Calculated properties

MgCd5STe5 (space group P3m1), point defect Bi(S), 1 in 4; PBEsol; total spin magnetic moment of the cell 1 μB; maximum site-projected spin moment 0.246 μB
HgZn3STe3 (space group P3m1), (11-20) face, 10.6 Å film; r2SCAN; avg. NN distance r_NN 2.519 angstrom; slab thickness between the outermost nuclei 9.743 angstrom; minimum interatomic distance 2.236 angstrom
Ca2ScAg3 (space group P4/mmm), Cd substituting for Ag (14-fold site), 1 in 12; HSE06; D(E) averaged from about 0.4 eV below to about 0.4 eV above E_F 0.611 states/eV per atom
FeSi-type RuGe; r2SCAN; unit cell dimension a 4.854 angstrom; vs lab value: a = 4.846 Å (FeSi type, x-ray diffraction)
YNp3Sb4 (space group Pm-3m); LDA (remark: doubtful: it includes the strain energy of another functional's geometry); formation energy referenced to the Fm-3m phases of NpSb and YSb 1.357 meV atom⁻¹
Mg2Pd (space group I4/mcm), (101) face, 4.2 Å film; r²SCAN+SOC (remark: doubtful: it includes the strain energy of another functional's geometry); surface energy 1.03 J m⁻²
VNi (space group P4/nmm), point defect Au(Ni), 1 in 16; SevenNet-l3i5 (machine-learned potential); substitution energy 0.80 eV
Na2UO3 (space group C2/m), (010) surface, 10.2 Å film; r2SCAN; calculated bandgap 0.22 eV
AuCoO2 (space group R-3m), neutral point defect V(Co), 28-atom cell; PBEsol; total spin magnetic moment of the cell 3 μB; maximum site-projected spin moment 0.301 μB
Ti5VRh6 (space group Immm), (010) face, 10.3 Å film; PBEsol; surface energy 2.82 J m⁻²
Rh8Pd (space group I4/mmm), neutral point defect Pd(Rh) (next to 2 Pd and 10 Rh), 27-atom cell, Rh-rich; PBEsol; defect formation enthalpy ΔH_f -0.05 eV
VPt3Zn2, (110) thin film, about 8 Å thick ({110} on the underlying tetragonal axes); HSEsol; calculated bandgap 0.00 eV
Zr3Nb2Sn3 (space group P63/mcm); r2SCAN; D(E) averaged from about 0.4 eV below to about 0.4 eV above E_F 0.642 states/eV per atom
NaIrPb2O6 (space group R3), point defect In(Pb) (site 1 of 2), 1 in 6; r²SCAN-L; D(E) averaged from about 0.4 eV below to about 0.4 eV above E_F 0.445 states/eV per atom
Pd3Ag (space group Cmmm), neutral Ag-on-Pd antisite (next to 2 Ag and 10 Pd), 32-atom cell; HSE06; D(E) averaged from about 0.4 eV below to about 0.4 eV above E_F 0.671 states/eV per atom
Sb6S2Se2Te5 (space group C2/m); HSE06+D3(BJ); calculated bandgap 0.55 eV
hexagonal mercury monoxide; r²SCAN+D3(BJ); unit cell dimension a 3.588 angstrom; cell length c 8.760 angstrom; vs lab value: a = 3.577, c = 8.681 Å (trigonal)
W3SnS4Se4 (space group Pm), neutral Sn-on-W antisite (next to 1 S and 5 Se), 24-atom cell; OFR2; D(E) averaged from about 0.4 eV below to about 0.4 eV above E_F 0.401 states/eV per atom
TiCoAl (space group Cmcm), (001) face, 10.0 Å film; mBEEF; calculated bandgap 0.00 eV
WV2IrO8 (space group Imm2), point defect Sc(V) (site 2 of 2), 1 in 6; HSE06; substitution energy -1.93 eV
Ga2AlPAs2 (space group P3m1), neutral point defect V(Al) (next to 1 As and 3 P), 48-atom cell, from the pure elements; r2SCAN; defect formation enthalpy ΔH_f 4.82 eV
Zn2Al3 (space group P-3m1), neutral Zn-on-Al antisite (next to 6 Al and 6 Zn), 35-atom cell; r²SCAN+rVV10; D(E) averaged from about 0.4 eV below to about 0.4 eV above E_F 0.344 states/eV per atom
BaPbAlBiO6 (space group F-43m); SCAN (remark: doubtful: it includes the strain energy of another functional's geometry); formation energy referenced to the Fm-3m phases of Ba2AlBiO6 and Pb2AlBiO6 0.534 meV atom⁻¹
Ta5MoN6 (space group P31m), neutral point defect V(N) (next to 5 Ta), 36-atom cell, from the pure elements; SevenNet-l3i5 (machine-learned potential); defect formation enthalpy ΔH_f 3.44 eV
Cd2SeTe (space group Pmm2); RS-DDH; calculated largest energy gap near the Fermi level 1.321 eV; calculated energy gap between occupied and unoccupied states 1.321 eV
Cu2ZnGeTe4 (space group I-4), point defect Ca(Cu) (site 2 of 2), 1 in 8; r2SCAN; unit cell dimension a 6.146 angstrom; cell length c 12.05 angstrom; mean distance between the dopant and its 4 nearest neighbours 2.981 angstrom; relative change in volume per atom 4.621 %
FeCoNi3 (space group R3m), (11-20) surface, 7.4 Å film; LDA; work function φ 4.25 eV
Pt2Ni3CuAl6 (space group Amm2); PBEsol; D(E) averaged from about 0.4 eV below to about 0.4 eV above E_F 0.328 states/eV per atom
Nb2ZrVB3 (space group Cm); optB88-vdW; D(E) averaged from about 0.4 eV below to about 0.4 eV above E_F 0.533 states/eV per atom; formation energy referenced to the C2/m phases of Nb2V2B3 and Nb2Zr2B3 43.81 meV atom⁻¹
dibismuth tritelluride, two-dimensional structure; HSE06; EA 4.10 eV
Ba4Sn3Ge9 (space group Cm); PBEsol; avg. distance from Sn to its 5 NNs 2.883 angstrom
In2GaAs2Sb (space group I-4m2), (100) surface, 8.6 Å film; HSE06; valence band maximum below the vacuum level 4.94 eV